Simulation summary

- hexagonal GaN, Re_Ga, net spin 1 μB at charge +1 and 0 μB at charge 0: r2SCAN meta-GGA (remark: one charge would lose its carrier to a band; such energies were too low in their lab check) vertical defect-to-conduction-band transition energy, initial charge 0 0.44 eV, photon energy of vertical emission on hole capture at charge 0, if radiative 1.92 eV
- monoclinic HfO2 (#14), W_Hf, net spin 2 μB at charge -2 and 1 μB at charge -3, in a metastable form at charge -3: r2SCAN meta-GGA (remark: one charge is never the lowest (negative U); the same atoms are lower as another defect; one charge would lose its carrier to a band; such energies were too low in their lab check) vertical defect-to-conduction-band transition energy, initial charge -3 1.01 eV
- diamond cubic Si (#227), Pt_Si, net spin 0 μB at charge 0 and 1 μB at charge -1: r2SCAN meta-GGA (remark: the spin is unsure; such energies were too low in their lab check) vertical defect-to-conduction-band transition energy, initial charge -1 0.21 eV, photon energy of vertical emission on hole capture at charge -1, if radiative 0.56 eV
- 4H-SiC (#186), Mg_Si–Va_C center, on the hexagonal site of C and the quasi-cubic site of Si, net spin 1 μB at charge -1 and 0 μB at charge -2, in a metastable form at charge -1: r2SCAN meta-GGA (remark: such energies were too low in their lab check) vertical defect-to-conduction-band transition energy, initial charge -2 0.57 eV, photon energy of vertical emission on hole capture at charge -2, if radiative 2.04 eV